DFT results

* wurtzite GaN(0001) film sandwiched between two Pt(111) electrodes under short-circuit boundary conditions, 8 cation planes thick, fcc Pt strained to fit the film, abrupt single-domain model, at the interface that the polarization points away from: r2SCAN+rVV10 (remark: not checked against measurements) areal density of contacts between nitrogen in the film and platinum in the electrode 11.4 per nm², shortest contact distance between film N and electrode Pt atoms 2.12 Å, mean contact distance d(N_film–Pt_electrode) 2.12 Å, areal density of contacts between gallium in the film and platinum in the electrode 3.8 per nm², shortest contact distance between film Ga and electrode Pt atoms 2.77 Å, mean contact distance d(Ga_film–Pt_electrode) 2.77 Å
* a shorted capacitor of wurtzite Al0.67Sc0.33N (0001) on Pt(111) and under Al(111), 8 cation planes thick, ordered alloy with zigzag chains of the rarer cation, fcc Pt and fcc Al strained to fit the film, abrupt single-domain model, polarized toward the top interface, at the interface that the polarization points away from: r2SCAN+rVV10 (remark: not checked against measurements) areal density of contacts between nitrogen in the film and platinum in the electrode 10.9 per nm², shortest contact distance between film N and electrode Pt atoms 2.09 Å, mean contact distance d(N_film–Pt_electrode) 2.13 Å, areal density of contacts between scandium in the film and platinum in the electrode 14.5 per nm², shortest contact distance between film Sc and electrode Pt atoms 2.66 Å, mean contact distance d(Sc_film–Pt_electrode) 3.30 Å
* wurtzite Al₀.₆₇Sc₀.₃₃N(0001) film sandwiched between two Pt(111) electrodes under short-circuit boundary conditions, 8 cation planes thick, ordered alloy with zigzag chains of the rarer cation, fcc Pt strained to fit the film, abrupt single-domain model, with Si in place of all the outermost cations at its top interface, polarized toward the top interface, at the interface that the polarization points away from: r2SCAN+rVV10 (remark: not checked against measurements; an electrode reconstructed) areal density of contacts between nitrogen in the film and platinum in the electrode 10.9 per nm², shortest contact distance between film N and electrode Pt atoms 2.09 Å, mean contact distance d(N_film–Pt_electrode) 2.12 Å, areal density of contacts between scandium in the film and platinum in the electrode 14.5 per nm², shortest contact distance between film Sc and electrode Pt atoms 2.68 Å, mean contact distance d(Sc_film–Pt_electrode) 3.32 Å